{"compound": "thermal ALD Rh on Rh(211), pulse sequence [RhCl(PF3)2]2 → H2O", "system": "doses: 10 Pa for 2 s then 100 Pa for 10 s, with 5 s purges", "method": "a mean-field microkinetic model on optB88-vdW//rev-vdW-DF2 (worse than guessing on published processes)", "remark": "this model missed its lab check; every site acts as a step edge in the model; saturation is unsure, as dense layers rebuild the surface; unlimited, CVD-like growth from an endless supply of gas, with solid RhO2 favoured", "net GPC (Rh, 400 °C) [atoms/nm²]": 18}